DFT results

| crystal | symmetry | functional | result |
|---|---|---|---|
| RbBF4 | Pnma | r2SCAN | average atomic basin volume of rubidium from Bader analysis 25.1 Å³; average atomic basin volume of boron from Bader analysis 1.0 Å³; average atomic basin volume of fluorine from Bader analysis 15.9 Å³ |
| La2Cu7Al | P-4m2 | r2SCAN | formation enthalpy -0.17 eV/atom |
| VRuIr2 | Ama2 | r2SCAN | ε1 at 633 nm 16; imaginary dielectric function ε2(633 nm) 48 |
| MoMnIrGe | F-43m | r2SCAN+SOC | spin magnetization 0.43 T |